First-principles data

TiSn2S5Se (P3m1), +1.5% uniaxial strain along [0001] by HSEsol (remark: doubtful: the step to a band edge, which was taken from another method's bands, may not hold here) -> calculated smallest direct gap 0.885 eV
Sr2HfTiO6 (I4/m) by PBEsol (remark: doubtful) -> hole mass (harmonic mean over directions) 1.843 m_e
CaSn (Cmcm) by PBEsol -> volume 29 Å³ per atom
Ta2O5 (tantalum pentoxide) (Pmm2) by r2SCAN+rVV10 -> electron effective mass 0.59 electron masses
RuCoAl2 (P4/mmm), +6.75% shear strain between [110] and [001] by MACE-MPA-0 (machine-learned potential) -> lowest optical phonon at the zone centre (negative if imaginary) 164.2 cm⁻¹
MoCr3O8 (Cmmm), at a pressure of 1.5 GPa by PBEsol -> density of states within about 0.4 eV of the Fermi level 0.362 states/eV per atom, spin polarisation near the Fermi level 75.62 %, largest spin moment on one atom 2.507 μB
RuCo (R-3m) by vdW-DF2 (remark: not the ground state) -> density of states within about 0.2 eV of the Fermi level 1.385 states/eV per atom, mean Fermi velocity 4.123 10⁵ m/s, spin polarisation near the Fermi level -19.01 %, largest spin moment on one atom 1.110 μB
RuIrNi2Al4 (R-3m) by r2SCAN -> density of states within about 0.2 eV of the Fermi level 0.529 states/eV per atom
Rb2AgBiCl6 (P4/mmm) by PET-MAD-S 1.6 (machine-learned potential) (remark: without LO-TO splitting) -> highest zone-center phonon 250 cm⁻¹
SnAlAsSe (P4/mmm) by PET-OMat-S (machine-learned potential) -> bulk modulus 63 GPa
HgZnTe2 (P3m1) by PET-OMat-S (machine-learned potential) (remark: without LO-TO splitting) -> highest zone-center phonon 161 cm⁻¹
Pb2SeTe (R-3m) by LDA -> volume 29 Å³ per atom
Sn3As2 (Pn-3m) by r2SCAN -> volume 31 Å³ per atom
TiNbMo2 (C2/m) by PBE -> bulk modulus 194 GPa
TiS3 (titanium trisulfide), two-dimensional structure by r2SCAN -> ionization energy 5.6 eV
Zr3TaAl2C2 (P3m1), -0.75% axial strain in the [0001] direction by r2SCAN -> volume 16 Å³ per atom
ZrO2 (zirconia) (P4_2/nmc), -1% axial strain in the [001] direction by rigid-ion Morse (force field) (remark: doubtful) -> energy relative to the unstrained cell 2.223 meV/atom, uniaxial stress, positive in tension -6.495 GPa
PbWSe4 (P2/m) by LDA (remark: doubtful: it includes the strain energy of another functional's geometry) -> formation energy -0.2 eV per atom
Cs2PbCuBr6 (Fm-3m) by PET-OMat-S (machine-learned potential) -> longitudinal speed of sound in a polycrystal 2.631 km/s, transverse speed of sound in a polycrystal 1.222 km/s, elastic Debye temperature 125.5 K
In2NSb (R3m), +1.5% axial strain in the [11-20] direction by r2SCAN -> mean transverse strain -0.508 %
wurtzite SiGe by vdW-DF-cx -> volume 22 Å³ per atom
Mg2AuAg (Fm-3m) by PBEsol (remark: without LO-TO splitting) -> highest zone-center phonon 258 cm⁻¹
GaAlAs2 (R3m), in the unit cell of GaAlP2 by PBE (remark: doubtful: the gap is so narrow that the bands may be crossed or inverted) -> calculated band gap 0.1 eV
In4AsP3 (Pm) by GFN1-xTB (tight binding) -> volume 27 Å³ per atom